First-principles data

monoclinic HfO₂, (W_Hf + Si_Hf) complex, charge +2, atom: W with 7 O at 1.87 to 2.22 Å, part of the defect by HSE06 ΔSCF on r²SCAN geometries (remark: such values missed their lab check, which had only other elements) -> ΔEB(W 4f) relative to W_Hf (q = +2) -0.40 eV
orthorhombic Hf₀.₅Zr₀.₅O₂ film between (001)-oriented tungsten electrodes, with 6.0 extra oxygen atoms per square nanometer, W atom (bonded to 2 O at 2.07 to 2.20 Å and 6 W at 2.52 to 3.19 Å; 2.1 Å from the defect's centre; in the electrode's outer plane that the polarization points away from) at an O vacancy (1.4 Å outside the electrode's outer plane that the polarization points away from) in a stack by r²SCAN ΔSCF (remark: atoms' shifts narrowly missed their lab check; one small model of the interface; the stack has a lower, rebuilt form; atoms move off their sites; the defect has rebonded away from its first site) -> XPS binding-energy shift of W 4f from the same atom's defect-free value -0.11 eV